Calculated properties

Compound, Space group, Case, Theory, Remark, Valence band maximum below the vacuum level [eV], lab value
α-quartz silica, No. 154, "(0001) surface, 7.3-Å-thick slab", DFT-PBEsol, -, 8.51, SiO2 (amorphous): ionisation energy 9.4 eV
BiSbTe4, C2/m, "(010) surface, 9.2 Å film", DFT-PBEsol, -, 4.14, -
ordered In0.25Ga0.25Al0.5P, No. 8, "(010) surface, 9.9-Å-thick slab", HSE06@PBE, -, 5.94, -
SnGeSi, P3m1, "(11-20) surface, 6.2 Å film, hydrogen-capped", r2SCAN+rVV10, -, 4.79, -
M'-yttrium tantalate, -, "(010) surface, 10.8-Å-thick slab", DFT-PBE, -, 7.47, -
W2MoS5Se, -, "neutral S-on-W antisite (next to 5 S and 1 Se) in a sheet, simulation box of 27 atoms", DFT-PBEsol, doubtful, 5.25, -
Ga2AlPAs2, P3m1, "(11-20) surface, 8.0 Å film", PBE0@PBE, -, 5.99, -
BaCd2Sb2, No. 164, "(10-11) surface, 7.5-Å-thick slab", DFT-PBE, -, 3.78, -
ordered GaTe0.25Se0.25S0.5, -, freestanding sheet, hybrid DFT (HSE06), doubtful, 6.09, -
Hf2TiSe6, C2/m, "sheet, 1 layer", rev-vdW-DF2, -, 5.47, -
platinum disulfide, No. 164, "freestanding sheet, 2-layer", DFT (r2SCAN), -, 5.76, -
HgS, -, "(110) film, about 12 Å thick", WC, -, 5.52, -
lonsdaleite (carbon), -, "(0001) surface, d_slab = 14.6 Å, hydrogen termination", DFT-PBEsol, -, 3.12, -
4H-tin disulfide, -, "freestanding sheet, 3-layer", PBE0@PBE, -, 7.62, SnS2 (P-3m1): ionisation energy 6.54 eV
tetragonal rutile tin dioxide, -, "(100) surface, 9.5-Å-thick slab", HSE06@PBE, -, 9.32, SnO2 (P42/mnm): ionisation energy 8.6 eV
fergusonite yttrium niobate, -, "(010) surface, 5.5-Å-thick slab", DFT-PBEsol, -, 7.11, -